Calculated properties

## SiGe (space group F-43m), recoiling Si atom, bonded to 4 Ge, 144-atom cell at 0 K, kicked along [-1 1 0.2], 43° from pointing at a bonded neighbour, on a line that passes 0.5 Å from the Si atom 3.9 Å ahead, one trajectory after a recoil of 11.9 eV
r2SCAN molecular dynamics results
kinetic energy of the primary knock-on atom at 415.93 fs: 0.10 eV
kinetic energy of the primary knock-on atom at 619.63 fs: 0.04 eV

## magnesium oxide (MgO) (space group No. 225), recoiling Mg atom, E_PKA = 67.5 eV, single run, coordination 6 O, 184-atom box, 0 K, recoil angle ≈3° to [111] and 52° to a PKA-to-neighbor bond vector, impact parameter b = 0.2 Å for O 3.6 Å ahead
r2SCAN molecular dynamics results
kinetic energy of the primary knock-on atom at 3.41 fs: 63.80 eV
kinetic energy of the primary knock-on atom at 4.89 fs: 60.66 eV
kinetic energy of the primary knock-on atom at 6.91 fs: 56.56 eV
kinetic energy of the primary knock-on atom at 10.08 fs: 47.06 eV
kinetic energy of the primary knock-on atom at 15.48 fs: 2.44 eV
kinetic energy of the primary knock-on atom at 22.85 fs: 0.94 eV

## Al2O3, recoiling O atom, corundum structure, bonded to 4 Al, 190-atom cell at 0 K, kicked along [0.96 -1 0.04 0.74], 29° from pointing at a bonded neighbour, on a line that passes 0.8 Å from the O atom 2.6 Å ahead, one trajectory after a recoil of 46.9 eV
r2SCAN molecular dynamics results
kinetic energy of the primary knock-on atom at 311.82 fs: 0.14 eV
kinetic energy of the primary knock-on atom at 469.31 fs: 0.03 eV

## silicon carbide (SiC) (space group No. 186), recoiling Si atom, 4H polytype, PKA on one of the inequivalent sites with 4 C nearest neighbors, 192-atom supercell at 0 K, recoil toward a bonded neighbor about 3° off that bond axis, 3° from the closest bond direction, 109° from the c axis, impact parameter 0.1 Å with the C atom 1.9 Å ahead, single trajectory at a PKA energy of 22.6 eV
r2SCAN molecular dynamics results
kinetic energy of the primary knock-on atom at 413.35 fs: 0.03 eV

## silicon (Si) (space group No. 227), recoiling Si atom, 144-atom simulation box at 0 K, one trajectory at recoil energy 13.1 eV, 4 bonded Si neighbours, knock-on along [-0.46 -1 -0.53] at 60° to the direction towards one of them, Si atom 4.4 Å forward along the recoil axis and 0.8 Å off it
r2SCAN molecular dynamics results
kinetic energy of the primary knock-on atom at 3.57 fs: 12.48 eV
kinetic energy of the primary knock-on atom at 4.79 fs: 12.08 eV
kinetic energy of the primary knock-on atom at 7.28 fs: 11.15 eV
kinetic energy of the primary knock-on atom at 11.22 fs: 9.82 eV
kinetic energy of the primary knock-on atom at 16.85 fs: 8.57 eV
kinetic energy of the primary knock-on atom at 24.45 fs: 6.93 eV

## aluminum nitride (AlN) (space group No. 186), recoiling N atom, WZ, 4 bonds to Al, 192-atom cell, 0 K, knock-on ≈3° off [10-10], 59° from head-on with a bonded atom, impact parameter b = 0.5 Å to Al 3.6 Å ahead, E_PKA = 15.7 eV, single run
r2SCAN molecular dynamics results
kinetic energy of the primary knock-on atom at 2.29 fs: 14.72 eV
kinetic energy of the primary knock-on atom at 3.83 fs: 13.39 eV
kinetic energy of the primary knock-on atom at 5.39 fs: 11.87 eV
kinetic energy of the primary knock-on atom at 7.88 fs: 9.62 eV
kinetic energy of the primary knock-on atom at 11.59 fs: 6.48 eV
kinetic energy of the primary knock-on atom at 17.26 fs: 2.97 eV

## silicon nitride (Si3N4), recoiling N atom, beta-Si3N4 lattice, 182 atoms, 0 K, site with 3 Si nearest neighbours and on no triad axis, knock-on direction ca. 3° off [10-10], at 74° to an outgoing bond vector, extrapolating to pass 0.2 Å from an N site after 4.2 Å, single run at recoil energy 20.6 eV
r2SCAN molecular dynamics results
kinetic energy of the primary knock-on atom at 2.69 fs: 19.20 eV
kinetic energy of the primary knock-on atom at 3.39 fs: 18.53 eV
kinetic energy of the primary knock-on atom at 5.54 fs: 16.01 eV
kinetic energy of the primary knock-on atom at 7.9 fs: 12.62 eV
kinetic energy of the primary knock-on atom at 11.64 fs: 7.68 eV
kinetic energy of the primary knock-on atom at 17.71 fs: 4.52 eV

## gallium arsenide (GaAs) (space group No. 216), recoiling As atom, E_PKA = 13.1 eV, single run, coordination 4 Ga, 144-atom box, 0 K, recoil angle ≈3° to [100] and 52° to a PKA-to-neighbor bond vector, impact parameter b = 1.9 Å for Ga 4.3 Å ahead
r2SCAN molecular dynamics results
kinetic energy of the primary knock-on atom at 6.91 fs: 12.23 eV
kinetic energy of the primary knock-on atom at 8.92 fs: 11.71 eV
kinetic energy of the primary knock-on atom at 13.07 fs: 10.43 eV
kinetic energy of the primary knock-on atom at 19.82 fs: 8.36 eV
kinetic energy of the primary knock-on atom at 27.38 fs: 6.70 eV
kinetic energy of the primary knock-on atom at 41.83 fs: 4.95 eV

## carbon (C) (space group No. 227), recoiling C atom, 184-atom simulation box at 0 K, one trajectory at recoil energy 56.3 eV, 4 bonded C neighbours, knock-on along [-1 -0.48 0.9] at 16° to the direction towards one of them, C atom 1.5 Å forward along the recoil axis and 0.4 Å off it
r2SCAN molecular dynamics results
kinetic energy of the primary knock-on atom at 270.8 fs: 0.06 eV